DFT results

PBE gives W2MoO9 (Cmmm, No. 65) (remark: without LO-TO splitting) a maximum zone-center phonon frequency (no LO-TO splitting) of 937 1/cm.
r2SCAN gives an ultrathin sheet of WVS4 (in-plane strain: +3%, biaxial) a computed E_g of 0.00 eV.
SCAN gives TmCo2Si2 (I4/mmm, No. 139) a net spin moment of 0.37 μ_B/atom.
PBEsol gives Cs2PtC2 (P-3m1, No. 164) a formation energy of -0.05 eV atom⁻¹.